Computed values

## magnesium titanium oxide MgTi<sub>2</sub>O<sub>4</sub> (space group Fd-3m), Mn<sub>Ti</sub> center, 25% Mn substitution
vdW-DF2 results
density of states N(E) averaged over approximately E<sub>F</sub> ± 0.4 eV: 0.435 states/eV per atom
spin polarisation near the Fermi level: 27.10 %
net μ<sub>spin</sub> per cell: 6.25 μB
largest local magnetic moment (spin contribution): 4.262 μB

## Ca3Ir2B (space group C2/c), (110) surface, 12.2 Å film
r2SCAN meta-GGA results
mean nearest-neighbour distance: 2.334 Å
film thickness measured between the outermost atomic centers: 10.96 Å
shortest nearest-neighbor distance: 1.895 Å

## cesium gold zinc telluride CsAuZnTe<sub>2</sub> (space group C2/m), Cu<sub>Zn</sub> center, 1 out of 6
DFT (PBEsol) results
remark: doubtful: the moment doesn't fit the electron count, so bands are partly filled on this k-mesh
net μ<sub>spin</sub> per cell: 0.668 μB
largest local magnetic moment (spin contribution): 0.114 μB

## rhodium(III) fluoride (space group Fd-3m), neutral V<sub>F</sub> center, supercell size: 32 atoms
DFT (PBEsol) results
net μ<sub>spin</sub> per cell: 1 μB
largest local magnetic moment (spin contribution): 0.245 μB